Simulation summary

non-crystalline SiO2 with 4.1 surface OH groups per square nanometer, reaction O-H* + MoO2Cl2 → O-MoO2Cl* + HCl at a full inhibitor layer of trimethoxy(phenyl)silane (bound by SiPh(OMe)3 + H* → SiC8H11O2* + CH4O; 2.1 per nm²), less one molecule per cell,, 1.45 nm² cell / rev-vdW-DF2//r²SCAN+rVV10 (remark: not checked against measurements; one patch of a glass that a learned potential made; the reference layer relaxed to a lower form; the slab has a lower form) / transition-state level, with the zero of energy at the separated reactants 0.00 eV / ETS − EIS, with the adsorbed state as initial state (IS) 0.80 eV / reaction energy before product desorption, relative to the separated reactants -0.26 eV / energy of the separated products relative to the separated reactants 0.08 eV
Heusler Cu2ZrAl in Fm-3m, No. 225 / PBEsol (remark: not checked against measurements) / total Fermi surface area, summed over both spins 25.2 Å⁻² / Fermi velocity averaged over the Fermi surface 7.10 ×10⁵ m/s / density of states at the Fermi level 0.325 states/(eV atom)